First-principles data

## hexagonal Cs2NaP [P6_3/mmc]
SevenNet-l3i5 (machine-learned potential) results
ΔEf: -0.24 eV/atom

## monoclinic Sn2Si3Ge3 [Pm], -1% uniaxial strain parallel to [001]
PBEsol results
lowest zone-centre optic mode frequency (negative when imaginary): 40.75 cm⁻¹

## tetragonal MnFe2Al3 [P4/mmm]
PET-OMat-S (machine-learned potential) results
lowest zone-centre optic mode frequency (negative when imaginary): 165.1 cm⁻¹

## orthorhombic Ta2Nb3 [Fmmm]
TM results
ΔEf: 0.00 eV/atom

## monoclinic Ag2CdSnSe3S [Pm]
r2SCAN results
crystallographic density Dx: 5.446 g/cm3
average nearest-neighbor distance ⟨dNN⟩: 2.540 Å
length of lattice vector a: 7.027 Å
unit cell dimension b: 4.142 Å
c: 7.498 Å
lattice angle β of the conventional cell: 90.62 °

## monoclinic MnPtNi2 [C2/m]
WC results
net spin moment: 1.18 μB/atom

## tetragonal TiPtNiZn [I-4m2]
PBEsol results
bulk elastic modulus: 198 GPa

## CoAgTe4 [P2/m], at 1 GPa
LDA results
mean density of states in a window of roughly ±0.2 eV centred on EF: 0.528 states/eV per atom